chalcopyrite zinc silicon phosphide (I-42d), Hf_Zn, 1-in-8 replacement by r2SCAN meta-GGA → a 5.416 Å, length of lattice vector c 10.49 Å, average nearest-neighbor distance at the 4-coordinate dopant site 2.483 Å, per-atom volume change ΔV/V_0 1.891 %
(0 0 1) Mg5Rh6Cu surface (Immm), 13.0 Å thin film by WC → E_vac − E_F 3.94 eV
ScZr2In3 (Cmmm) by MS0 → mean density of states in a window of roughly ±0.2 eV centred on E_F 0.731 states/eV per atom
V4ZnGeC2 (P-6m2), B substituting for C, 1 in 8 by r2SCAN meta-GGA → a 2.956 Å, length of lattice vector c 12.55 Å, average nearest-neighbor distance at the 6-coordinate dopant site 2.053 Å, per-atom volume change ΔV/V_0 0.534 %
TaMoReSe6 (Cm), sheet, 1 layer by r²SCAN+rVV10 → formation energy from the elements -0.66 eV atom⁻¹
ZrRuPdGa (I-4m2) by PET-OMat-S (machine-learned potential) → formation energy from the elements -0.62 eV atom⁻¹
(10-10) La2Pd6Al surface (P-3m1), 9.9 Å thin film by r2SCAN meta-GGA → mean density of states in a window of roughly ±0.2 eV centred on E_F 0.428 states/eV per atom
YZr2Zn (P4mm), V_Zn[0], 32-site supercell by r2SCAN meta-GGA → mean density of states in a window of roughly ±0.4 eV centred on E_F 1.043 states/eV per atom